Within r²SCAN, orthorhombic AgCaAs [Pnma, orthorhombic] is found to have a Bader partial charge averaged over Ca sites of 1.41 e, a Bader partial charge averaged over Ag sites of -0.12 e and a Bader partial charge averaged over As sites of -1.29 e.
Within r²SCAN, cubic Pd6Ca2B [Fm-3m, cubic] is found to have a Bader partial charge averaged over Ca sites of 1.35 e, a Bader partial charge averaged over Pd sites of -0.48 e and a Bader partial charge averaged over B sites of 0.21 e.
Within r²SCAN, hexagonal PtIrCo6 [P-6m2, hexagonal] is found to have a Bader partial charge averaged over Co sites of 0.28 e, a Bader partial charge averaged over Ir sites of -0.82 e and a Bader partial charge averaged over Pt sites of -0.87 e.
tetragonal Al2Pd9V [P4/mmm, tetragonal] was studied in r²SCAN, where its Bader partial charge averaged over V sites equals 1.31 e, its Bader partial charge averaged over Pd sites equals -0.53 e and its Bader partial charge averaged over Al sites equals 1.71 e.
tetragonal CuNi [P4/nmm, tetragonal] was studied in r²SCAN, where its Bader partial charge averaged over Ni sites equals -0.01 e and its Bader partial charge averaged over Cu sites equals 0.01 e.
rhombohedral AcCsO2 [R-3m, rhombohedral] was studied in r²SCAN, where its Bader partial charge averaged over Cs sites equals 0.79 e, its Bader partial charge averaged over Ac sites equals 2.18 e and its Bader partial charge averaged over O sites equals -1.48 e.
monoclinic Zn3Au2Ca [C2/m, monoclinic] was studied in r²SCAN, where its Bader partial charge averaged over Ca sites equals 1.47 e, its Bader partial charge averaged over Au sites equals -1.15 e and its Bader partial charge averaged over Zn sites equals 0.28 e.
Y2P [R-3m] was studied in r²SCAN+rVV10, where its Bader partial charge averaged over Y sites equals 1.11 e and its Bader partial charge averaged over P sites equals -2.22 e.
Within r²SCAN, cubic FeNi3Se4 [P-43m, cubic] is found to have a Bader partial charge averaged over Ni sites of 0.40 e, a Bader partial charge averaged over Fe sites of 0.76 e and a Bader partial charge averaged over Se sites of -0.49 e.
Within r²SCAN, La2Mg3Cu9 [C222] is found to have a Bader partial charge averaged over La sites of 1.40 e, a Bader partial charge averaged over Mg sites of 1.50 e and a Bader partial charge averaged over Cu sites of -0.81 e.
tetragonal ZnCoZr4 [P4/mcc, tetragonal] was studied in r²SCAN, where its Bader partial charge averaged over Zr sites equals 0.75 e, its Bader partial charge averaged over Co sites equals -1.76 e and its Bader partial charge averaged over Zn sites equals -1.24 e.
orthorhombic CrZrB4 [Cmmm, orthorhombic] was studied in r²SCAN, where its Bader partial charge averaged over Zr sites equals 1.82 e, its Bader partial charge averaged over Cr sites equals 0.87 e and its Bader partial charge averaged over B sites equals -0.67 e.
Within r²SCAN, triclinic Au2Co2Y5 [P-1, triclinic] is found to have a Bader partial charge averaged over Y sites of 1.52 e, a Bader partial charge averaged over Co sites of -1.86 e and a Bader partial charge averaged over Au sites of -1.94 e.
Within r²SCAN+U, triclinic CuBiCsF6 [P1, triclinic] is found to have a Bader partial charge averaged over Cs sites of 0.94 e, a Bader partial charge averaged over Bi sites of 2.21 e, a Bader partial charge averaged over Cu sites of 1.41 e and a Bader partial charge averaged over F sites of -0.76 e.
hexagonal Ta6Ba3Si4O26 [P-62m, hexagonal] was studied in r²SCAN, where its Bader partial charge averaged over Ba sites equals 1.67 e, its Bader partial charge averaged over Ta sites equals 3.09 e, its Bader partial charge averaged over Si sites equals 3.34 e and its Bader partial charge averaged over O sites equals -1.42 e.
orthorhombic Cu2SiS3 [Cmc21, orthorhombic] was studied in r²SCAN, where its Bader partial charge averaged over Cu sites equals 0.55 e, its Bader partial charge averaged over Si sites equals 2.57 e and its Bader partial charge averaged over S sites equals -1.22 e.
CsBS2 [R-3c] was studied in r²SCAN+rVV10, where its Bader partial charge averaged over Cs sites equals 0.83 e, its Bader partial charge averaged over B sites equals 1.77 e and its Bader partial charge averaged over S sites equals -1.30 e.
Within r²SCAN, monoclinic Pd2Ca3Sr2 [C2/m, monoclinic] is found to have a Bader partial charge averaged over Sr sites of 1.09 e, a Bader partial charge averaged over Ca sites of 0.91 e and a Bader partial charge averaged over Pd sites of -2.45 e.
Within r²SCAN, ZnInGa5 [P4/mmm] is found to have a Bader partial charge averaged over Zn sites of -0.04 e, a Bader partial charge averaged over In sites of 0.19 e and a Bader partial charge averaged over Ga sites of -0.03 e.
Ba2HfVO6 [I4/mmm] was studied in r²SCAN+U, where its Bader partial charge averaged over Ba sites equals 1.57 e, its Bader partial charge averaged over Hf sites equals 2.64 e, its Bader partial charge averaged over V sites equals 2.23 e and its Bader partial charge averaged over O sites equals -1.34 e.
Within r²SCAN, tetragonal RhMn3La2P4 [P-4m2, tetragonal] is found to have a Bader partial charge averaged over La sites of 1.55 e, a Bader partial charge averaged over Mn sites of 0.78 e, a Bader partial charge averaged over Rh sites of -0.45 e and a Bader partial charge averaged over P sites of -1.25 e.
Within r²SCAN, hexagonal Be2Zr [P6/mmm, hexagonal] is found to have a Bader partial charge averaged over Zr sites of 1.34 e.
monoclinic sodium bromite [P21/c, monoclinic] was studied in r²SCAN, where its Bader partial charge averaged over Na sites equals 0.89 e, its Bader partial charge averaged over Br sites equals 1.08 e and its Bader partial charge averaged over O sites equals -0.99 e.
monoclinic PdCuTeO6 [C2/c, monoclinic] was studied in r²SCAN+U, where its Bader partial charge averaged over Cu sites equals 1.38 e, its Bader partial charge averaged over Pd sites equals 1.53 e, its Bader partial charge averaged over Te sites equals 3.37 e and its Bader partial charge averaged over O sites equals -1.05 e.